DFT results

At the GGA-PBEsol level, an As-for-Si substitution (AsSi) (site 4 of 4) in ordered Zr0.5Ti0.5Si2 (Amm2) (1 in 20) shows a density of electronic states g(E) within roughly 0.4 eV on either side of the Fermi level of 0.320 states/eV per atom. At the PW91 level, a (10-10) slab of N3 Sc2 Y1 (P-3m1) (8.5 Å film) (remark: doubtful) shows an electron work function of 3.77 eV. At the LDA level, a Ge-for-Ga substitution (GeGa) (site 1 of 2) in Ga2 In1 P3 (P3m1) (1 in 8) (remark: doubtful: it includes the strain energy of another functional's geometry) shows a ΔE_sub of 1.36 eV. According to r²SCAN, a (11-20) slab of Co2 Rh1 Ru2 (R3m) (5.2 Å film) has a net spin moment of 1.03 μ_B/atom. At the LDA level, ordered Sn0.5Ge0.5BiSbS4 (R3m) shows an average electron effective mass of 0.25 mₑ. According to r²SCAN, the (010) surface of GeSiC (C2/m) (6.9 Å film) has an electron work function of 4.55 eV. According to PET-MAD-S 1.6 (machine-learned potential), an Al-for-Mo substitution (AlMo) in Mo1 Nb1 Te4 (P-6m2) (1 in 4) (remark: doubtful: it includes the strain energy of another functional's geometry) has a ΔE_sub of 1.52 eV. According to GGA-PBE, an In-for-Sn substitution (InSn) in a sheet of tin monoxide (SnO) (25% In) (remark: doubtful: the average over energy may be far from the value at the Fermi level itself, and can even change the other way) has a density of electronic states g(E) within roughly 0.4 eV on either side of the Fermi level of 0.355 states/eV per atom.